Computed values

crystal	space group	theory	volume [Å^3/atom]
NaIn3As2S2	P-4m2, tetragonal	r2SCAN	28